Computed values

| compound | case | functional | remark | quadrupole coupling C_Q of ¹⁷O [MHz] | field-gradient asymmetry η |
|---|---|---|---|---|---|
| amorphous oxide with a metal composition of In:Ga:Zn = 3:1:1 | O atom (bonded to 1 In and 3 Zn; 3.98 Å from the defect) at interstitial H (charge +1; as a hydroxyl; nearest metals In at 2.6 Å, Zn at 2.7 Å, In at 2.7 Å, Ga at 2.7 Å and In at 2.8 Å) | r2SCAN | such values missed their lab check; a learned potential made the glass; the sign means little, as η is near 1 | 3.08 | 0.98 |